First-principles data

PET-OMat-S (machine-learned potential) run on FeTi2Si2 in P4/mbm, +1.5% biaxial strain in the (100) plane, other dimensions held finished: E_strain = 6.599 meV atom⁻¹, average in-plane stress (tensile positive) = 4.938 GPa
PET-MAD-S 1.6 (machine-learned potential) run on LiScPdGe in P-43m, -0.5% biaxial strain in the (111) plane finished: E_strain = 0.475 meV atom⁻¹, average in-plane stress (tensile positive) = -0.922 GPa